{"formula": "the gas-phase reaction YCp3 → YCp2 + Cp", "xc": "a collision-limit estimate on ωB97M(2)//PBE0-D3(BJ)", "remark": "not checked against measurements", "upper limit of log10 k∞ (k∞ in s⁻¹) at 200 °C": -23.2, "upper limit of log10 k∞ (k∞ in s⁻¹) at 300 °C": -15.4, "upper limit of log10 k∞ (k∞ in s⁻¹) at 400 °C": -10.0}
{"formula": "gaseous PbO", "case": "name: lead monoxide", "xc": "ωB97M-V without VV10//ωB97X-D3(BJ)", "remark": "not checked against measurements", "rotationally averaged electronic polarisability in the static limit [Å³]": 6.29}
{"formula": "RhAl", "sg": "#221", "case": "Cu randomly substituted for Al, 24% of Al sites, equivalent to 11.8 per 100 total lattice sites", "xc": "r2SCAN on PBEsol geometries", "approximate Rh share of the projected DOS at the Fermi level [%]": 84, "approximate Al share of the projected DOS at the Fermi level [%]": 1, "approximate Cu share of the projected DOS at the Fermi level [%]": 16}
{"formula": "Cl atom adsorbed on bare RuO2(110)", "case": "areal density of adsorbates: 0.85 nm⁻²", "xc": "r2SCAN+rVV10", "remark": "this method missed its lab check; the slab's magnetism is unchecked; the slab's magnetism is probably much exaggerated", "adsorption energy (negative if bound) [eV]": -2.98, "adsorption energy using one-half the total energy of free Cl2 as the zero [eV]": -1.67}
{"formula": "Al2SiO5 in non-crystalline form", "case": "reaction Si-O + NH3 → Si-NH2 + H-O of one molecule with one Si-O bond, 3-bond average, typical sites", "xc": "rev-vdW-DF2 on r2SCAN+rVV10 geometries", "remark": "the same calculation in r2SCAN+rVV10 missed its lab check on reaction energies; a learned potential made the glass; the search is unsure in glasses with a metal; at some sites the attacked bond doesn't fully break", "ΔE_rxn (vs. free molecule + empty glass, negative = favourable) [eV]": 1.33}
{"formula": "polar orthorhombic (Pca21) ZrO2 with Ce on 6.25% of the cation sites, with the dopants filling adjacent cation planes in turn, normal to the polar phase's c axis", "case": "stress-free, Zr30Ce2O64 cell, uniform polarization reversal through the tetragonal structure", "xc": "HSE06 on r2SCAN+rVV10 geometries", "calculated E_gap (at the transition state) [eV]": 4.05}
{"formula": "amorphous indium gallium zinc oxide with an atomic ratio of In:Ga:Zn = 2:2:1", "case": "In atom (bonded to 6 O; 2.86 Å from the defect) at interstitial H (charge -1; as a hydroxyl; nearest metals Ga at 2.3 Å, In at 2.6 Å, In at 2.7 Å, Ga at 2.7 Å and In at 2.9 Å)", "xc": "DFT-r2SCAN", "remark": "not checked against measurements; a learned potential made the glass; the structure isn't a minimum in HSE06; metals trap two of the electrons, and in HSE06 such forms are almost never as stable as charge +1; without the cell's charged background, about 0.2 eV higher per unit of positive charge; with the core hole its sign may differ", "initial-state In 1s core-level shift (CLS) from the mean In binding energy in the defect-free film [eV]": 0.19, "initial-state In 1s core-level shift (CLS) from the same atom's binding energy in the pristine structure [eV]": 0.05}
{"formula": "atomic N adsorbed on Sc/Si-terminated ScSi(010) (axes c < a < b)", "xc": "rev-vdW-DF2", "shortest N–Si bond length between adsorbate and surface [Å]": 1.82, "shortest N–Sc bond length between adsorbate and surface [Å]": 2.05}
{"formula": "gas-phase dissociative ionization e⁻ + BEt2Cl → BEtCl + C2H5⁺ + 2 e⁻", "xc": "r2SCAN-D4//ωB97X-D3(BJ)", "remark": "not checked against measurements", "thermochemical threshold E_th(0 K) [eV]": 12.23}
{"formula": "Si", "case": "substitutional Zn atom neighboring a substitutional Zn atom, charge 0, spin 1, about D3d symmetry, nucleus: Si with 4 Si at 2.36 Å, 4.42 Å from the atom with the most spin, mean of 6 alike", "xc": "PBEsol on HSE06 geometries", "remark": "the ground state is unsure; probably depends on the cell's size; the isotropic part lacks core polarization", "A_iso(²⁹Si) [MHz]": 0.46, "anisotropic HF interaction constant b for ²⁹Si (defined by A∥ = a + 2b) [MHz]": -0.26}
{"formula": "antipolar orthorhombic (Pbca) HfO2 with Si on 12.5% of the cation sites, with the dopants filling adjacent cation planes in turn, normal to the polar phase's a axis", "case": "stress-free, Hf28Si4O64 cell", "xc": "HSE06 on r2SCAN+rVV10 geometries", "remark": "not checked against measurements", "calculated E_gap (counting any defect levels) [eV]": 5.46}
{"formula": "amorphous indium gallium zinc oxide with an atomic ratio of In:Ga:Zn = 2:1:2", "case": "O atom (bonded to 1 Ga and 3 Zn; 3.37 Å from the defect) at an O vacancy (charge 0; the missing O was bonded to 2 In and 2 Zn; nearest metals Zn at 1.6 Å, Zn at 1.7 Å, In at 1.9 Å, In at 2.6 Å and Ga at 3.4 Å)", "xc": "DFT-r2SCAN", "remark": "not checked against measurements; a learned potential made the glass; with the core hole its sign may differ", "initial-state O 1s core-level shift (CLS) from the mean O binding energy in the defect-free film [eV]": -0.20, "initial-state O 1s core-level shift (CLS) from the same atom's binding energy in the pristine structure [eV]": -0.05}
{"formula": "a-Si2N2O (1.7 NH2 nm⁻², 3.4 OH nm⁻², 3.4 NH nm⁻²)", "case": "etch step (*NH)2(*O)Si(OH) + HF(g) → (*NH)(*O)SiF(OH) + *NH2 (HF breaking the Si-N back bond), Si center, neighbors before reaction O (1.62 Å), O (1.66 Å), N (1.70 Å) and N (1.73 Å), scission of the 1.73 Å bond, 1.18 nm² cell", "xc": "r2SCAN+rVV10", "remark": "this method missed its lab check on barriers; a higher saddle may lie on the way; its edge-sharing tetrahedra may be unusually reactive; one patch of a glass that a learned potential made; one site of one small amorphous model; the surface is metastable, as it has a lower form", "ΔE‡ relative to the adsorbed reactants [eV]": 1.03, "ΔE_TS vs. isolated reactants [eV]": 0.15, "E_a,rev [eV]": 1.24}
{"formula": "O-site vacancy in 1:1 Ga:Zn amorphous oxide (cation atomic ratio)", "case": "E_F at the CBM, referenced to ½O2", "xc": "HSE06 (relaxed in HSE06)", "remark": "a learned potential made the glass; not checked against measurements", "SD over samples of the formation energy at the ground-state site, q = +2 [eV]": 0.29, "SD over samples of the formation energy at the ground-state site, q = 0 [eV]": 0.10}
{"formula": "θ-TaN(0001), with a full layer of NH in the places of the next N", "case": "butanethiol adsorbed, 0.89 nm² cell, gas at 10 Pa", "xc": "transition-state theory on rev-vdW-DF2//r2SCAN+rVV10", "remark": "not checked against measurements; a structure isn't fully relaxed; its electronic state is in doubt", "log10 of the fractional coverage of physisorbed or chemisorbed intact molecules in equilibrium with the gas at 250 °C, not counting reactions": -8.7}
{"formula": "gas-phase reaction Bi(OH)3 → Bi(OH)2 + OH", "xc": "ωB97M-V//PBE0-D3(BJ)", "remark": "not checked against measurements", "bond strength as the dissociation enthalpy at T = 298 K [kJ/mol]": 328.4, "Δ_rG (298 K, 1 bar) [kJ/mol]": 279, "Δ_rG (500 K, 1 bar) [kJ/mol]": 247, "Δ_rG (700 K, 1 bar) [kJ/mol]": 215}
{"formula": "clean (111) facet of Cu2O", "case": "ordered monolayer of the phosphonic acid C2H7O3P (R-PO(OH)2 → RPO3H* + H*, R = ethyl, H* on a surface anion)", "xc": "optB88-vdW on rev-vdW-DF2 geometries", "remark": "not checked against measurements; a non-stoichiometric surface may be more stable; a small difference, which magnifies errors; at one density or more, not every molecule is bonded to the surface; at one density or more, protons moved, so the layer isn't quite the equation's product; at one density or more, includes a rearrangement of the surface", "ΔE per added molecule (3.23 → 4.84 molecules/nm², ΔE < 0 favorable) [eV]": -1.9}
{"formula": "the 180° domain wall on (10-10) in wurtzite CuBr", "case": "the zigzag inversion boundary IDB*", "xc": "DFT-PBEsol", "remark": "not checked against measurements", "polarization change from one side of the DW to the other [μC cm⁻²]": 60.4}
{"formula": "bare (0001) face of ruthenium", "case": "reaction TiCl4 → TiCl4* (between the inhibitors) at a full inhibitor layer of bis(dimethylamino)dimethylsilane (bound by SiMe2(NMe2)2 → SiC6H17N2* + ½ H2; 1.9 per nm²), supercell area of 1.57 nm²", "xc": "r2SCAN+rVV10", "remark": "not checked against measurements; the inhibitors move aside, over an unknown barrier; the top may be a constrained point on the way into the layer", "saddle-point energy relative to the isolated reactants [eV]": -0.97}
{"formula": "(101) surface of α-cristobalite SiO2 with a single-silanol density of 4.9 nm⁻²", "case": "In atom (in CH4InO; bonded to O and C, and to 2 O of the surface) of the adsorbed product of the step O-InMe2* + H2O → O-InMe(OH)* + CH4 (earlier: InMe3 binds at O-H and loses Me as CH4), adsorbed at an areal density of 0.61/nm²", "xc": "PBEsol ΔSCF on r2SCAN+rVV10 geometries", "remark": "its lab check passed, but had no case like this; its calibration, in a metal, may not carry over; the product may have lower forms", "In 3d5/2 core-level binding energy (CLBE, from the surface's pre-adsorption vacuum level, aligned to one measured peak) [eV]": 451.03}
{"formula": "Hf2Si2O5N2 in non-crystalline form", "case": "reaction Si-N + NH3 → Si-NH2 + H-N of one molecule with one Si-N bond, attack at Si bearing 2 O and 2 N, one 1.7 Å bond chosen as representative, leaving N attached to 3 Si with its other bonds 122° and 123° from it", "xc": "r2SCAN+rVV10", "remark": "not checked against measurements; a learned potential made the glass; other bonds change too; the search is unsure in glasses with a metal", "E(pre-reaction complex) − E(empty glass) − E(free molecule) [eV]": -1.62}
{"formula": "the gas-phase dissociation C2F3 → C2F2 + F", "case": "parent molecule: trifluorovinyl radical", "xc": "B2GP-PLYP-D3(BJ)//ωB97X-D3(BJ)", "remark": "not checked against measurements", "BDE at 0 K [eV]": 3.07}
{"formula": "Br⁻ formation from gaseous RuCl2Br by electron-induced ion-pair dissociation, leaving RuCl2⁺", "xc": "B2GP-PLYP-D3(BJ)//ωB97X-D3(BJ)", "remark": "not checked against measurements", "thermochemical threshold E_th(0 K) [eV]": 8.41}
{"formula": "NaTaO3 in its perovskite form", "case": "P21/m phase, (001) film, biaxial strain of +1%", "xc": "DFT (LDA)", "remark": "not checked against measurements", "E(strained) − E(stress-free) [meV per formula unit]": 11.0, "average in-plane normal stress (positive in tension) [GPa]": 3.2}